DFT results

Task: estimate the SevenNet-0 (machine-learned potential) result for a neutral Ti vacancy (14-fold site) in Ti6BSi2 [P-62m] (27-atom cell, from the pure elements).
Answer: E_form 2.71 eV

Q: What does PET-OMAD-S (machine-learned potential) give for a neutral Re self-interstitial in hcp rhenium [P63/mmc] (48-atom supercell, referenced to the pure elements)?
A: The E_form is 7.59 eV.

Q: What does r²SCAN+rVV10 give for a neutral Te self-interstitial in triclinic MnBi2Se2Te2 [P1] (28-atom supercell, referenced to the pure elements) (remark: doubtful: it includes the strain energy of another functional's geometry)?
A: The E_form is 1.70 eV.

Q: What does GGA-PBEsol give for a neutral vacant As site (next to 1 Ga and 3 In) in trigonal InGa5As2Sb4 [P3m1] (36-atom supercell, referenced to the pure elements) (remark: doubtful)?
A: The E_form is 2.03 eV.

Task: estimate the GGA-PBEsol result for a neutral vacant Br site in rhombohedral cesium germanium tribromide (35-atom supercell, referenced to the pure elements).
Answer: E_form 2.70 eV

Task: estimate the GGA-PBE result for a neutral As-on-Sb antisite (site 2 of 2) in trigonal Ga4PAsSb2 [P3m1] (32-atom supercell, referenced to the pure elements) (remark: doubtful: it includes the strain energy of another functional's geometry).
Answer: E_form -0.63 eV

Q: What does GGA-PBEsol give for a neutral S self-interstitial in rhombohedral ordered CdS0.8Se0.2 [R3m] (30-atom supercell, referenced to the pure elements) (remark: doubtful: it relaxed to a cell whose proportions differ from the given one's by over 8%)?
A: The E_form is 1.39 eV.

Q: What does optB86b-vdW give for a neutral Se vacancy (site 1 of 2) in GaSe [P-6m2] (32-atom cell, Ga-rich) (remark: doubtful: it includes the strain energy of another functional's geometry)?
A: The E_form is 1.68 eV.

Task: estimate the r²SCAN+D4 result for a neutral vacant O site (next to 4 Ca and 2 Cd) in tetragonal calcium cadmium oxide (CaCdO2) [P4/mmm] (32-atom supercell, referenced to the pure elements) (remark: doubtful: it includes the strain energy of another functional's geometry).
Answer: E_form 5.33 eV

Task: estimate the GGA-PBE result for a neutral Ta-on-W antisite in trigonal TaWS2Se2 [P3m1] (24-atom supercell, referenced to the pure elements) (remark: doubtful: it includes the strain energy of another functional's geometry).
Answer: E_form -0.82 eV

Q: What does GGA-PBEsol give for a neutral vacant Nb site (site 1 of 2) in monoclinic titanium niobium tantalum carbide (TiNb2TaC4) [P2/m] (32-atom supercell, referenced to the pure elements) (remark: doubtful: it includes the strain energy of another functional's geometry)?
A: The E_form is 5.60 eV.

Q: What does GGA-PBEsol give for a neutral vacant P site (site 3 of 3) in orthorhombic ordered InP0.5As0.5 [Pmm2] (24-atom supercell, referenced to the pure elements) (remark: doubtful: it includes the strain energy of another functional's geometry)?
A: The E_form is 2.26 eV.

Task: estimate the RPBE result for a neutral vacant O site (next to 2 Ti and 1 V) in orthorhombic titanium vanadium oxide (TiVO4) [Cmmm] (24-atom supercell, referenced to the pure elements) (remark: doubtful: it includes the strain energy of another functional's geometry).
Answer: E_form 3.55 eV

Task: estimate the SCAN result for a neutral vacant Y site in C15 yttrium dialuminide (Al-rich limit, 24-atom supercell) (remark: doubtful: it includes the strain energy of another functional's geometry).
Answer: E_form 0.45 eV

Q: What does MACE-MPA-0 (machine-learned potential) give for a neutral vacant In site (site 1 of 3) in rhombohedral ordered In1.5Al0.5O3 [R3] (40-atom supercell, referenced to the pure elements)?
A: The E_form is 6.65 eV.

Q: What does r²SCAN give for a neutral Se vacancy (next to 1 Ga and 2 In) in a sheet of InGaSe2 (48-atom cell, from the pure elements)?
A: The E_form is 1.98 eV.

Task: estimate the PET-OMat-S (machine-learned potential) result for a neutral vacant N site in hexagonal TiN (titanium mononitride) [P63/mmc] (N-rich limit, 48-atom supercell).
Answer: E_form 2.82 eV

Q: What does WC give for a neutral vacant Mg site (site 1 of 2) in rhombohedral ordered Mg0.75Zn0.25O [R-3m] (32-atom supercell, referenced to the pure elements) (remark: doubtful: it includes the strain energy of another functional's geometry)?
A: The E_form is 8.23 eV.

Q: What does PBE+D3(BJ) give for a neutral H interstitial in gray As [R-3m] (32-atom cell, from the pure elements)?
A: The E_form is 1.13 eV.

Task: estimate the GGA-PBEsol result for a neutral vacant In site in orthorhombic zinc indium aluminum oxide (ZnInAlO4) [Imma] (28-atom supercell, referenced to the pure elements).
Answer: E_form 7.80 eV

Q: What does SCAN give for a neutral Ge-on-As antisite in cubic Ge3As4 [P-43m] (Ge-rich limit, 28-atom supercell) (remark: doubtful: it includes the strain energy of another functional's geometry)?
A: The E_form is 0.84 eV.

Q: What does PBE+D3(BJ) give for a neutral vacant Te site (site 2 of 3) in monoclinic Ga8Te3Se3S2 [Pm] (32-atom supercell, referenced to the pure elements)?
A: The E_form is 2.24 eV.

Q: What does GGA-PBE give for a neutral Ca-on-Mg antisite in trigonal calcium magnesium arsenide (CaMg2As2) [P-3m1] (30-atom supercell, referenced to the pure elements)?
A: The E_form is -0.20 eV.

Task: estimate the GGA-PBE result for a neutral vacant Si site in cubic cobalt nickel silicide (Co3NiSi8) [Pm-3m] (24-atom supercell, referenced to the pure elements) (remark: doubtful: it includes the strain energy of another functional's geometry).
Answer: E_form 2.11 eV